DFT results

Compound; Case; Method; Mo-H distance (breaking bond) [Å]; Mo-H Mayer bond order (breaking bond); Al-N distance (breaking bond) [Å]; Al-N Mayer bond order (breaking bond); Mo-N distance (forming bond) [Å]; Mo-N Mayer bond order (forming bond)
the transition state of the gas-phase ligand exchange MoH2Cp2 + Al(N(CH3)2)3 → MoH(N(CH3)2)Cp2 + AlH(N(CH3)2)2; singlet path; ωB97X-D3(BJ); 2.41; 0.21; 1.87; 0.77; 2.89; 0.23